DFT results

According to PET-MAD-S 1.6 (machine-learned potential), tetragonal BaTiO3 in P4mm (ε_biax = +1.5% in the (001) plane) has a strain energy of 5.175 meV per atom and a mean in-plane stress σ∥ (positive = tensile) of 4.227 GPa.
At the PBE level, ordered In0.25Sc0.5Ga0.25N in I-4m2 (applied [100]–[001] shear of +1.5%) shows a strain energy of 0.375 meV per atom and a stress in shear of 1.940 GPa.